Within GFN1-xTB (tight binding), a tungsten-on-zirconium substitution (WZr) in SZr (space group P4/nmm) (1 of 16 replaced) is found to have a density of states N(E) averaged over approximately EF ± 0.4 eV of 2.032 states/eV per atom. A germanium-on-indium substitution (GeIn) in InTi3 (space group Pm-3m) (1 of 8 replaced) was studied in r²SCAN+SOC, where its density of states N(E) averaged over approximately EF ± 0.4 eV equals 1.231 states/eV per atom. An osmium-on-ruthenium substitution (OsRu) in CaNi2O6Ru (space group R3) (1 of 4 replaced) was studied in r²SCAN (remark: doubtful), where its density of states N(E) averaged over approximately EF ± 0.4 eV equals 0.246 states/eV per atom, its degree of spin polarisation around EF equals 69.22 %, its net spin magnetic moment per cell equals 24 Bohr magnetons and its maximum spin magnetic moment on a single atom equals 1.704 Bohr magnetons. A neutral V vacancy in Ta4VN5 (space group P-6m2) (40-atom cell) was studied in r²SCAN+D3(BJ), where its density of states N(E) averaged over approximately EF ± 0.4 eV equals 0.234 states/eV per atom, its degree of spin polarisation around EF equals 34.45 %, its net spin magnetic moment per cell equals 1.708 Bohr magnetons and its maximum spin magnetic moment on a single atom equals 0.598 Bohr magnetons. Within WC, InPdPtSc (space group F-43m) is found to have a density of states N(E) averaged over approximately EF ± 0.4 eV of 0.494 states/eV per atom. An yttrium-on-lanthanum substitution (YLa) in CoIn5La (space group P4/mmm) (1 of 4 replaced) was studied in HSE, where its density of states N(E) averaged over approximately EF ± 0.4 eV equals 0.337 states/eV per atom. Within OFR2, AsGa4N3 (space group Cm) is found to have a density of states N(E) averaged over approximately EF ± 0.4 eV of 0.060 states/eV per atom. Within r²SCAN, Br substituting for B (site 2 of 3) in YB4 (space group P4/mbm) (1 in 32) is found to have a density of states N(E) averaged over approximately EF ± 0.4 eV of 0.152 states/eV per atom. Within GGA-PBEsol, a gallium-on-cobalt substitution (GaCo) in Al2CoFe (space group P4/mmm) (1 of 8 replaced) is found to have a density of states N(E) averaged over approximately EF ± 0.4 eV of 0.865 states/eV per atom, a net spin magnetic moment per cell of 0.000 Bohr magnetons and a maximum spin magnetic moment on a single atom of 0.000 Bohr magnetons. Within HSE, a gadolinium substitutional (GdW) in W (1 of 32 replaced) (remark: doubtful) is found to have a density of states N(E) averaged over approximately EF ± 0.4 eV of 0.288 states/eV per atom. TaPt3 (space group Pmmn) was studied in GGA-PBEsol, where its density of states N(E) averaged over approximately EF ± 0.4 eV equals 0.535 states/eV per atom. A gold-on-nickel substitution (AuNi) in AgInNi4 (space group F-43m) (1 of 16 replaced) was studied in optB88-vdW (remark: not the ground state; doubtful), where its density of states N(E) averaged over approximately EF ± 0.4 eV equals 1.021 states/eV per atom.